We ran ωB97X-D3(BJ) on the transition state for conversion of Pt(CH3O)Cl(CO)2 and CH3OH into Pt(CH3O)2(CO)2 and HCl by homogeneous vapor-phase protonolysis (singlet path, step 1 of 2) and found that its Pt-Cl distance (bond that the reaction breaks) is 2.94 Å, its Pt-Cl Mayer bond order (bond that the reaction breaks) is 0.30, its H-O distance (bond that the reaction breaks) is 1.02 Å, its H-O Mayer bond order (bond that the reaction breaks) is 0.77, its Pt-O distance (bond that the reaction forms) is 2.12 Å and its Pt-O Mayer bond order (bond that the reaction forms) is 0.39.